Simulation summary

Crystal	Space group	Case	Functional	Result
3C-silicon carbide	F-43m	B incorporated on the C sublattice	the study of a defect (r2SCAN, along one configuration coordinate)	Huang–Rhys parameter S of the defect center 3.6; room-temperature linewidth of the acceptor emission band 0.41 eV
Hf1 O4 Sr2	P42/ncm	Na incorporated on the Sr sublattice	the study of a defect (r2SCAN, along one configuration coordinate)	Huang–Rhys parameter S of the defect center 27.1; room-temperature linewidth of the acceptor emission band 0.663 eV
Al17 N3 O21	P1	Be incorporated on the Al sublattice	the study of a defect (r2SCAN, along one configuration coordinate)	Huang–Rhys parameter S of the defect center 21.2; room-temperature linewidth of the acceptor emission band 0.82 eV
F2 N1 P1	Cmc21	Si incorporated on the P sublattice	the study of a defect (r2SCAN+rVV10, along one configuration coordinate)	Huang–Rhys parameter S of the defect center 10.9; room-temperature linewidth of the acceptor emission band 0.824 eV
Cu2Ga2Te3S	C2	Ni on Cu's site	the study of a defect (r2SCAN+rVV10, along one configuration coordinate)	Huang–Rhys parameter S of the defect center 6.2; room-temperature linewidth of the acceptor emission band 0.20 eV
LaCuW2O8	P-1	Nb on W's site	the study of a defect (r2SCAN, along one configuration coordinate)	Huang–Rhys parameter S of the defect center 6.7; room-temperature linewidth of the acceptor emission band 0.424 eV
beta-vanadium(V) oxide	-	N incorporated on the O sublattice	the study of a defect (r2SCAN+rVV10, along one configuration coordinate)	Huang–Rhys parameter S of the defect center 9.6; room-temperature linewidth of the acceptor emission band 0.533 eV
Ba2Cu3VS6	C2/c	Ni on Cu's site	the study of a defect (r2SCAN, along one configuration coordinate)	Huang–Rhys parameter S of the defect center 9.0; room-temperature linewidth of the acceptor emission band 0.28 eV
α-quartz SiO2	P3221	B on Si's site	the study of a defect (r2SCAN, along one configuration coordinate)	Huang–Rhys parameter S of the defect center 14.9; room-temperature linewidth of the acceptor emission band 0.952 eV
Ca2Nb2O7	P21	Na on Ca's site	the study of a defect (r2SCAN, along one configuration coordinate)	Huang–Rhys parameter S of the defect center 28.1; room-temperature linewidth of the acceptor emission band 0.77 eV
wolframite-type ScTaO4	P2/c	Mg on Sc's site	the study of a defect (r2SCAN, along one configuration coordinate)	Huang–Rhys parameter S of the defect center 23.8; room-temperature linewidth of the acceptor emission band 0.716 eV
ordered CdSe0.8S0.2	P3m1	As incorporated on the Se sublattice	the study of a defect (r2SCAN+rVV10, along one configuration coordinate)	Huang–Rhys parameter S of the defect center 13.1; room-temperature linewidth of the acceptor emission band 0.29 eV
Bi2 Ge3 O9	P63/m	N incorporated on the O sublattice	the study of a defect (r2SCAN, along one configuration coordinate)	Huang–Rhys parameter S of the defect center 17.8; room-temperature linewidth of the acceptor emission band 0.656 eV
Cs1 F4 Tl1	Pbcm	Hg incorporated on the Tl sublattice	the study of a defect (r2SCAN, along one configuration coordinate)	Huang–Rhys parameter S of the defect center 22.9; room-temperature linewidth of the acceptor emission band 0.658 eV
β-gallium(III) oxide	-	Zn incorporated on the Ga sublattice	the study of a defect (r2SCAN, along one configuration coordinate)	Huang–Rhys parameter S of the defect center 19.9; room-temperature linewidth of the acceptor emission band 0.64 eV
ordered Mg0.5Cd0.5Se	P-4m2	Li incorporated on the Mg sublattice	the study of a defect (r2SCAN+rVV10, along one configuration coordinate)	Huang–Rhys parameter S of the defect center 18.8; room-temperature linewidth of the acceptor emission band 0.38 eV
Bi4 O4 Se3	Amm2	As incorporated on the Se sublattice	the study of a defect (r2SCAN, along one configuration coordinate)	Huang–Rhys parameter S of the defect center 20.8; room-temperature linewidth of the acceptor emission band 0.36 eV
Ge4 Se6 Si1	Cc	Ga incorporated on the Ge sublattice	the study of a defect (r2SCAN+rVV10, along one configuration coordinate)	Huang–Rhys parameter S of the defect center 49.5; room-temperature linewidth of the acceptor emission band 0.44 eV
ordered Ga0.25Al0.75P	P-43m	Si incorporated on the P sublattice	the study of a defect (r2SCAN, along one configuration coordinate)	Huang–Rhys parameter S of the defect center 6.4; room-temperature linewidth of the acceptor emission band 0.31 eV
X2-Y2SiO5	C2/c	N on O's site	the study of a defect (r2SCAN, along one configuration coordinate)	Huang–Rhys parameter S of the defect center 19.3; room-temperature linewidth of the acceptor emission band 0.749 eV
Mg3HgTe4	P-43m	Ge on Te's site	the study of a defect (r2SCAN+rVV10, along one configuration coordinate)	Huang–Rhys parameter S of the defect center 212.0
alpha-germanium monosulfide	-	Ga incorporated on the Ge sublattice	the study of a defect (r2SCAN+rVV10, along one configuration coordinate)	Huang–Rhys parameter S of the defect center 9.8; room-temperature linewidth of the acceptor emission band 0.30 eV
chalcopyrite magnesium germanium phosphide	-	Si incorporated on the P sublattice	the study of a defect (r2SCAN, along one configuration coordinate)	Huang–Rhys parameter S of the defect center 6.8; room-temperature linewidth of the acceptor emission band 0.27 eV
K1 La1 Mo2 O8	C2/c	Nb incorporated on the Mo sublattice	the study of a defect (r2SCAN, along one configuration coordinate)	Huang–Rhys parameter S of the defect center 23.6; room-temperature linewidth of the acceptor emission band 0.693 eV
Rb1 S2 Y1	R-3m	P incorporated on the S sublattice	r2SCAN+rVV10	Huang–Rhys parameter S of the defect center 21.3; room-temperature linewidth of the acceptor emission band 0.42 eV
Cu2 K1 S4 V1	Ama2	Ni incorporated on the Cu sublattice	the study of a defect (r2SCAN, along one configuration coordinate)	Huang–Rhys parameter S of the defect center 10.7; room-temperature linewidth of the acceptor emission band 0.29 eV
Ga2Al4O8(O2)	Pnnm	Mg on Al's site	the study of a defect (r2SCAN, along one configuration coordinate)	Huang–Rhys parameter S of the defect center 20.4; room-temperature linewidth of the acceptor emission band 0.735 eV
4H-SnS2	P63mc	Ga on Sn's site	the study of a defect (r2SCAN+rVV10, along one configuration coordinate)	Huang–Rhys parameter S of the defect center 20.1; room-temperature linewidth of the acceptor emission band 0.41 eV